Computed values

compound; space group; method; ΔEf [eV per atom]; measured
indium(I) iodide (InI); #225; HSE06; -0.51; InI (Cmcm): formation enthalpy -116.3 kJ/mol (298 K)
zirconium diselenide (ZrSe₂); #194; HSE06; -1.51; -
Fe₂GaB; #187; r²SCAN; 0.04; -
In₂ZrSe₂; #164; r2SCAN+rVV10; -0.83; -
Ni₂InSb; #51; r2SCAN+rVV10; -0.20; -
K₂Zn₂HfSeS₄; #15; r²SCAN; -1.37; -
CuSbAs2; I-42d; r2SCAN+rVV10; 0.06; -
Lu₂SnS₄; #62; r2SCAN+rVV10; -1.75; -